With hybrid DFT (HSE06), we obtain for O-deficient site (V_O) with 2 H added, close to the a-Al₂O₃/a-SiO₂ interface (5.2 Å into the a-Al₂O₃ from interface 1) (remark: one site in one model; a nearby site is lower; a lower state of another sort isn't counted; includes a wider rearrangement of the stack; a lower structure may be missing; not checked against measurements) a total energy gain from adding 2 free H atoms, charge state +2 throughout of 5.90 eV and a total detachment energy of 2 H to free atoms, Fermi level at midgap of amorphous Al₂O₃ of 5.90 eV.

With HSE06+D3(BJ), we obtain for a (V_S + 2H) defect near the interface of amorphous HfO₂ with a WS₂ monolayer (1.5 Å from interface 1 in monolayer WS₂) (remark: one site in one model; the passivant doesn't stay bonded at the defect; its depth differs with its charge; not checked against measurements) a binding energy (positive if bound) relative to 2 free H atoms (Fermi level at the VBM of monolayer WS2) of 8.56 eV and a binding energy (positive if bound) relative to 2 free H atoms (Fermi level at mid-gap of monolayer WS2) of 6.49 eV.